Relaxed structures from a DFT study of the Ga vacancy at the P core of the Lomer edge dislocation in GaP (F-43m)

They can include metastable forms and reference structures, such as a clean host or a free molecule. Learned potentials proposed many of the starting structures, and made any amorphous part.

The defect in the dipole's cell (Ga279P280, charge +1), relaxed in r2SCAN:
559
Lattice="19.1433 -19.3605 -1.9294 19.1434 19.3605 1.9258 0 0 15.4207" pbc="T T T"
Ga 19.063 -17.293 -0.003
P 17.227 -15.872 -0.004
P 21.114 -15.925 -0.005
Ga 19.634 -11.78 -0.005
Ga 23.482 -11.819 -0.005
Ga 15.882 -11.677 -0.004
Ga 12.111 -11.526 -0.002
P 25.486 -10.477 -0.003
P 21.578 -10.404 -0.005
P 14.044 -10.271 -0.004
P 17.797 -10.341 -0.005
P 10.207 -10.218 -0.001
Ga 8.28 -6.395 0.002
Ga 12.129 -6.397 -0.004
Ga 15.882 -6.306 -0.005
Ga 19.612 -6.225 -0.003
Ga 23.467 -6.22 -0.002
Ga 27.389 -6.145 -0.004
Ga 31.315 -6.143 -0.003
P 10.208 -5.152 -0.001
P 6.448 -5.005 0.003
P 13.965 -5.007 -0.004
P 17.673 -4.842 -0.003
P 21.488 -4.831 -0.001
P 25.37 -4.786 -0.001
P 33.334 -4.78 -0.001
P 29.354 -4.677 -0.002
Ga 8.99 -1.185 0
Ga 11.42 -1.186 0
Ga 5.296 -0.781 0.001
Ga 15.125 -0.783 0.001
Ga 1.431 -0.704 0.002
Ga 18.999 -0.704 0.006
Ga 35.825 -0.662 0.002
Ga 22.904 -0.648 0.014
Ga 26.902 -0.569 -0.036
Ga 31.864 -0.562 -0.007
P 18.744 -18.644 1.926
Ga 21.36 -14.558 1.92
Ga 17.525 -14.515 1.918
P 23.383 -13.218 1.921
P 19.499 -13.15 1.919
P 15.772 -13.006 1.915
Ga 14.059 -8.974 1.92
Ga 17.821 -8.999 1.921
Ga 21.599 -9.011 1.922
Ga 25.487 -9.042 1.923
Ga 10.205 -8.938 1.929
P 8.269 -7.68 1.931
P 12.145 -7.683 1.925
P 15.938 -7.626 1.921
P 19.691 -7.597 1.923
P 23.532 -7.629 1.923
P 27.42 -7.586 1.924
Ga 10.201 -3.878 1.927
Ga 6.556 -3.697 1.932
Ga 13.854 -3.698 1.922
Ga 17.495 -3.482 1.924
Ga 21.327 -3.45 1.925
Ga 25.275 -3.373 1.925
Ga 33.447 -3.372 1.925
Ga 29.336 -3.232 1.925
P 8.448 -2.426 1.925
P 11.962 -2.429 1.927
P 4.894 -2.119 1.927
P 15.524 -2.123 1.926
P 19.317 -2.066 1.926
P 23.188 -2.034 1.926
P 35.529 -2.034 1.924
P 27.188 -1.929 1.925
P 31.526 -1.928 1.924
Ga 7.843 1.831 1.925
Ga 12.587 1.826 1.928
Ga 3.834 2.018 1.926
Ga 16.622 2.016 1.928
Ga 20.604 2.072 1.928
Ga 24.644 2.109 1.927
Ga 34.327 2.139 1.923
Ga 30.645 2.521 1.925
P 10.214 2.971 1.927
P 5.962 3.32 1.924
P 14.478 3.312 1.93
P 18.503 3.428 1.929
P 22.488 3.486 1.928
P 26.354 3.85 1.926
P 32.659 3.76 1.923
P 28.672 3.924 1.925
Ga 8.266 7.401 1.926
Ga 12.152 7.399 1.927
Ga 16.077 7.538 1.929
Ga 19.92 7.579 1.929
Ga 23.665 7.699 1.928
Ga 27.408 7.896 1.926
P 10.21 8.859 1.927
P 14.075 8.882 1.928
P 17.977 8.957 1.93
P 21.75 9.029 1.929
P 25.477 9.139 1.928
Ga 16.093 13.145 1.928
Ga 19.946 13.139 1.928
Ga 23.666 13.069 1.93
P 18.072 14.532 1.927
P 21.879 14.531 1.928
P 21.157 -15.922 3.85
Ga 19.634 -11.781 3.846
Ga 23.482 -11.819 3.848
Ga 15.879 -11.68 3.842
Ga 12.093 -11.549 3.82
P 25.486 -10.477 3.85
P 21.578 -10.404 3.847
P 14.031 -10.286 3.833
P 17.795 -10.343 3.845
Ga 15.882 -6.307 3.848
Ga 19.612 -6.226 3.85
Ga 23.467 -6.22 3.85
P 25.37 -4.786 3.85
Ga 18.999 -0.706 3.847
Ga 35.825 -0.663 3.846
Ga 22.904 -0.649 3.838
P 28.167 1.355 3.801
Ga 18.208 4.796 3.848
Ga 22.048 4.837 3.839
Ga 25.743 5.117 3.839
Ga 32.97 5.073 3.833
Ga 29.218 5.283 3.777
P 23.778 6.365 3.843
P 31.174 6.507 3.814
Ga 19.136 -17.299 3.852
P 17.329 -15.869 3.85
P 10.211 -10.214 3.864
Ga 8.281 -6.395 3.859
Ga 12.13 -6.398 3.852
Ga 27.389 -6.145 3.853
Ga 31.315 -6.144 3.852
P 10.208 -5.152 3.854
P 6.448 -5.005 3.858
P 13.966 -5.007 3.85
P 17.673 -4.843 3.851
P 21.488 -4.832 3.85
P 33.333 -4.78 3.851
P 29.354 -4.677 3.852
Ga 8.99 -1.184 3.853
Ga 11.42 -1.185 3.852
Ga 5.296 -0.78 3.854
Ga 15.126 -0.782 3.85
Ga 1.43 -0.704 3.852
Ga 26.901 -0.57 3.887
Ga 31.864 -0.562 3.855
P 7.409 0.509 3.852
P 13.014 0.502 3.858
P 3.488 0.67 3.853
P 16.94 0.665 3.857
P 20.836 0.713 3.858
P 24.762 0.769 3.877
P 33.991 0.78 3.854
P 30.364 1.262 3.889
Ga 10.211 4.441 3.852
Ga 6.138 4.707 3.851
Ga 14.283 4.701 3.853
P 12.18 5.949 3.853
P 8.242 5.951 3.852
P 16.182 6.136 3.854
P 20.069 6.204 3.85
P 27.421 6.672 3.889
Ga 10.209 10.308 3.854
Ga 14.073 10.319 3.854
Ga 17.956 10.351 3.855
Ga 21.729 10.368 3.857
Ga 25.478 10.418 3.86
P 16.024 11.735 3.855
P 12.142 11.775 3.854
P 19.861 11.768 3.856
P 23.601 11.758 3.858
Ga 18.244 15.91 3.854
Ga 22.064 15.887 3.855
P 20.246 17.302 3.853
P 18.761 -18.644 5.78
Ga 21.379 -14.555 5.777
Ga 17.56 -14.51 5.777
P 23.394 -13.214 5.777
P 19.522 -13.143 5.777
P 15.814 -12.993 5.777
Ga 14.056 -8.984 5.765
Ga 17.821 -9.001 5.773
Ga 21.598 -9.012 5.775
Ga 25.485 -9.044 5.778
Ga 10.213 -8.935 5.791
P 8.271 -7.682 5.787
P 12.15 -7.682 5.782
P 15.934 -7.633 5.77
P 19.69 -7.598 5.776
P 23.531 -7.63 5.776
P 27.419 -7.588 5.779
Ga 10.201 -3.877 5.781
Ga 6.555 -3.696 5.785
Ga 13.855 -3.696 5.775
Ga 17.493 -3.484 5.777
Ga 21.323 -3.448 5.774
Ga 25.251 -3.394 5.783
Ga 33.453 -3.379 5.779
Ga 29.349 -3.251 5.788
P 8.448 -2.426 5.778
P 11.963 -2.427 5.781
P 4.894 -2.118 5.781
P 15.524 -2.12 5.779
P 19.314 -2.063 5.777
P 23.184 -2.027 5.771
P 27.178 -1.97 5.794
P 35.53 -2.031 5.776
P 31.528 -1.938 5.781
Ga 7.852 1.83 5.779
Ga 12.561 1.825 5.782
Ga 3.863 2.016 5.78
Ga 16.554 2.011 5.782
Ga 20.427 2.058 5.783
Ga 24.221 2.126 5.777
Ga 34.486 2.116 5.776
Ga 27.696 2.498 5.765
Ga 30.96 2.573 5.76
P 10.209 2.971 5.78
P 5.977 3.321 5.778
P 14.441 3.314 5.784
P 18.404 3.434 5.783
P 22.228 3.493 5.781
P 25.793 3.786 5.773
P 32.907 3.771 5.774
P 29.302 4.113 5.766
Ga 8.267 7.4 5.78
Ga 12.152 7.399 5.78
Ga 16.076 7.537 5.78
Ga 19.922 7.577 5.778
Ga 23.672 7.689 5.777
Ga 27.415 7.91 5.82
P 10.21 8.859 5.78
P 14.075 8.882 5.781
P 17.978 8.955 5.781
P 21.755 9.023 5.779
P 25.477 9.138 5.794
Ga 16.093 13.144 5.781
Ga 19.946 13.139 5.783
Ga 23.665 13.07 5.786
P 18.072 14.532 5.781
P 21.878 14.531 5.782
Ga 19.145 -17.299 7.707
P 17.342 -15.866 7.706
P 21.164 -15.92 7.705
Ga 19.644 -11.777 7.705
Ga 23.487 -11.818 7.705
Ga 15.896 -11.672 7.706
Ga 12.132 -11.51 7.708
P 25.488 -10.477 7.706
P 21.585 -10.401 7.704
P 14.062 -10.259 7.706
P 17.808 -10.335 7.706
P 10.206 -10.233 7.709
Ga 8.282 -6.393 7.712
Ga 12.136 -6.393 7.706
Ga 15.877 -6.317 7.703
Ga 19.609 -6.228 7.704
Ga 23.459 -6.229 7.707
Ga 27.384 -6.153 7.709
Ga 31.32 -6.152 7.71
P 10.211 -5.152 7.708
P 6.448 -5.004 7.712
P 13.969 -5.004 7.704
P 17.667 -4.848 7.705
P 21.484 -4.831 7.703
P 25.361 -4.798 7.709
P 33.336 -4.784 7.707
P 29.354 -4.689 7.711
Ga 8.989 -1.187 7.708
Ga 11.417 -1.189 7.708
Ga 5.3 -0.782 7.71
Ga 15.113 -0.786 7.707
Ga 1.44 -0.708 7.709
Ga 18.976 -0.716 7.707
Ga 22.868 -0.673 7.705
Ga 35.842 -0.671 7.705
Ga 26.815 -0.601 7.709
Ga 31.889 -0.58 7.707
P 7.412 0.509 7.706
P 13.005 0.503 7.712
P 3.496 0.671 7.708
P 16.921 0.665 7.711
P 20.799 0.711 7.71
P 24.686 0.786 7.708
P 34.02 0.784 7.707
P 28.223 1.287 7.728
P 30.459 1.299 7.706
Ga 10.208 4.441 7.708
Ga 6.144 4.707 7.707
Ga 14.269 4.702 7.711
Ga 18.177 4.801 7.71
Ga 21.993 4.851 7.708
Ga 25.667 5.094 7.7
Ga 33.02 5.09 7.7
Ga 29.335 5.352 7.693
P 8.245 5.953 7.708
P 12.172 5.951 7.709
P 16.162 6.142 7.712
P 20.031 6.217 7.712
P 23.734 6.377 7.711
P 27.418 6.59 7.714
P 31.261 6.572 7.702
Ga 10.209 10.306 7.709
Ga 14.073 10.317 7.709
Ga 17.956 10.35 7.709
Ga 21.729 10.365 7.709
Ga 25.474 10.421 7.72
P 16.024 11.734 7.708
P 12.142 11.773 7.708
P 19.861 11.766 7.709
P 23.598 11.759 7.715
Ga 18.244 15.911 7.707
Ga 22.063 15.889 7.708
P 20.245 17.306 7.706
P 18.761 -18.644 9.635
Ga 21.379 -14.555 9.634
Ga 17.56 -14.51 9.636
P 23.394 -13.214 9.633
P 19.523 -13.143 9.633
P 15.814 -12.993 9.636
Ga 14.056 -8.983 9.647
Ga 17.821 -8.999 9.637
Ga 21.596 -9.014 9.635
Ga 25.484 -9.046 9.635
Ga 10.213 -8.934 9.627
P 8.271 -7.682 9.636
P 12.15 -7.68 9.632
P 15.935 -7.63 9.639
P 19.691 -7.595 9.636
P 23.528 -7.634 9.635
P 27.418 -7.592 9.636
Ga 10.2 -3.878 9.636
Ga 6.555 -3.697 9.641
Ga 13.853 -3.699 9.633
Ga 17.486 -3.488 9.633
Ga 21.311 -3.458 9.635
Ga 25.239 -3.397 9.635
Ga 33.458 -3.383 9.635
Ga 29.348 -3.252 9.635
P 8.447 -2.426 9.634
P 11.961 -2.429 9.637
P 4.895 -2.118 9.637
P 15.519 -2.122 9.637
P 19.304 -2.069 9.635
P 23.167 -2.038 9.636
P 27.161 -1.956 9.635
P 35.536 -2.035 9.634
P 31.533 -1.938 9.635
Ga 7.854 1.829 9.635
Ga 12.555 1.824 9.639
Ga 3.868 2.015 9.636
Ga 16.544 2.01 9.638
Ga 20.412 2.056 9.637
Ga 24.199 2.115 9.637
Ga 34.502 2.117 9.633
Ga 27.696 2.563 9.635
Ga 30.985 2.573 9.635
P 10.208 2.971 9.637
P 5.98 3.321 9.634
P 14.434 3.315 9.64
P 18.393 3.435 9.64
P 22.213 3.494 9.639
P 25.765 3.784 9.636
P 32.925 3.777 9.634
P 29.336 4.124 9.635
Ga 8.267 7.4 9.636
Ga 12.149 7.399 9.638
Ga 16.069 7.54 9.639
Ga 19.907 7.585 9.64
Ga 23.652 7.698 9.639
Ga 27.411 7.867 9.636
P 10.209 8.859 9.637
P 14.07 8.884 9.638
P 17.968 8.961 9.64
P 21.741 9.031 9.64
P 25.481 9.121 9.639
Ga 16.096 13.14 9.637
Ga 19.947 13.136 9.638
Ga 23.662 13.075 9.639
P 18.073 14.531 9.636
P 21.875 14.535 9.637
P 28.223 1.287 11.541
Ga 19.136 -17.299 11.563
P 17.33 -15.869 11.562
P 21.157 -15.922 11.561
Ga 19.634 -11.781 11.565
Ga 23.481 -11.819 11.563
Ga 15.879 -11.679 11.57
Ga 12.093 -11.549 11.596
P 25.485 -10.478 11.564
P 21.578 -10.404 11.563
P 14.032 -10.285 11.579
P 17.795 -10.342 11.565
P 10.212 -10.213 11.554
Ga 8.281 -6.395 11.565
Ga 12.13 -6.397 11.562
Ga 15.882 -6.305 11.563
Ga 19.61 -6.224 11.564
Ga 23.459 -6.227 11.562
Ga 27.384 -6.152 11.562
Ga 31.319 -6.15 11.562
P 10.208 -5.152 11.564
P 6.448 -5.005 11.567
P 13.965 -5.006 11.562
P 17.672 -4.84 11.565
P 21.486 -4.829 11.567
P 25.361 -4.797 11.562
P 33.335 -4.783 11.564
P 29.354 -4.689 11.56
Ga 8.988 -1.187 11.564
Ga 11.417 -1.189 11.564
Ga 5.3 -0.782 11.566
Ga 15.113 -0.786 11.564
Ga 1.44 -0.708 11.566
Ga 18.976 -0.716 11.564
Ga 22.868 -0.673 11.567
Ga 35.842 -0.671 11.563
Ga 26.815 -0.601 11.563
Ga 31.889 -0.58 11.562
P 7.412 0.509 11.562
P 13.004 0.503 11.568
P 3.496 0.671 11.564
P 16.921 0.665 11.566
P 20.799 0.711 11.564
P 24.686 0.786 11.566
P 34.02 0.784 11.56
P 30.459 1.299 11.564
Ga 10.208 4.441 11.566
Ga 6.144 4.707 11.563
Ga 14.269 4.702 11.568
Ga 18.177 4.801 11.568
Ga 21.993 4.851 11.569
Ga 25.667 5.094 11.573
Ga 33.02 5.09 11.567
Ga 29.335 5.352 11.577
P 8.245 5.952 11.565
P 12.172 5.951 11.566
P 16.162 6.142 11.569
P 20.031 6.217 11.568
P 23.734 6.377 11.566
P 27.418 6.59 11.558
P 31.261 6.572 11.566
Ga 10.209 10.304 11.566
Ga 14.075 10.315 11.567
Ga 17.957 10.35 11.57
Ga 21.729 10.366 11.571
Ga 25.474 10.422 11.557
P 16.025 11.734 11.567
P 12.144 11.769 11.566
P 19.861 11.768 11.569
P 23.598 11.761 11.564
Ga 18.249 15.907 11.564
Ga 22.065 15.888 11.566
P 20.248 17.303 11.564
P 18.745 -18.644 13.488
Ga 21.36 -14.558 13.492
Ga 17.525 -14.515 13.495
P 23.383 -13.218 13.49
P 19.498 -13.15 13.491
P 15.772 -13.006 13.497
Ga 14.059 -8.973 13.492
Ga 17.821 -8.999 13.49
Ga 21.598 -9.011 13.49
Ga 25.485 -9.043 13.49
Ga 10.205 -8.938 13.49
P 8.27 -7.679 13.493
P 12.145 -7.683 13.489
P 15.938 -7.625 13.489
P 19.691 -7.597 13.49
P 23.531 -7.63 13.492
P 27.419 -7.588 13.491
Ga 10.2 -3.878 13.492
Ga 6.555 -3.697 13.497
Ga 13.854 -3.697 13.489
Ga 17.494 -3.48 13.493
Ga 21.323 -3.447 13.497
Ga 25.252 -3.393 13.487
Ga 33.453 -3.378 13.492
Ga 29.349 -3.251 13.482
P 8.448 -2.426 13.491
P 11.961 -2.428 13.494
P 4.894 -2.118 13.493
P 15.522 -2.121 13.493
P 19.315 -2.06 13.497
P 23.184 -2.026 13.501
P 27.178 -1.969 13.477
P 35.53 -2.031 13.493
P 31.528 -1.937 13.489
Ga 7.852 1.83 13.491
Ga 12.561 1.825 13.495
Ga 3.863 2.016 13.492
Ga 16.554 2.011 13.494
Ga 20.427 2.058 13.492
Ga 24.221 2.126 13.497
Ga 34.486 2.116 13.49
Ga 27.697 2.498 13.505
Ga 30.96 2.574 13.51
P 10.209 2.971 13.494
P 5.977 3.321 13.49
P 14.441 3.314 13.497
P 18.404 3.434 13.496
P 22.228 3.493 13.496
P 25.793 3.786 13.499
P 32.907 3.771 13.493
P 29.302 4.113 13.505
Ga 8.266 7.399 13.493
Ga 12.152 7.398 13.495
Ga 16.077 7.537 13.499
Ga 19.922 7.577 13.502
Ga 23.672 7.689 13.5
Ga 27.415 7.91 13.452
P 10.21 8.858 13.494
P 14.075 8.881 13.496
P 17.978 8.955 13.499
P 21.755 9.023 13.5
P 25.477 9.138 13.483
Ga 16.095 13.143 13.494
Ga 19.946 13.14 13.495
Ga 23.665 13.071 13.494
P 18.072 14.533 13.494
P 21.878 14.532 13.493
P 7.409 0.509 15.417
P 13.014 0.502 15.422
P 3.489 0.67 15.418
P 16.94 0.665 15.42
P 20.836 0.713 15.418
P 24.762 0.77 15.397
P 33.992 0.78 15.413
P 30.365 1.263 15.381
Ga 10.211 4.441 15.422
Ga 6.138 4.707 15.419
Ga 14.284 4.701 15.425
Ga 18.209 4.795 15.43
Ga 22.048 4.837 15.439
Ga 25.743 5.117 15.434
Ga 32.97 5.074 15.434
P 12.18 5.948 15.423
P 8.242 5.951 15.42
P 16.183 6.135 15.426
P 20.069 6.204 15.43
P 23.778 6.364 15.433
P 27.42 6.672 15.383
Ga 10.209 10.306 15.42
Ga 14.074 10.318 15.422
Ga 17.957 10.351 15.424
Ga 21.73 10.368 15.423
Ga 25.478 10.418 15.417
P 16.025 11.735 15.422
P 12.142 11.774 15.421
P 19.861 11.768 15.422
P 23.601 11.758 15.421
Ga 18.244 15.912 15.422
Ga 22.064 15.888 15.422
P 20.246 17.305 15.421
P 28.168 1.355 15.469
Ga 29.218 5.284 15.494
P 31.174 6.507 15.454
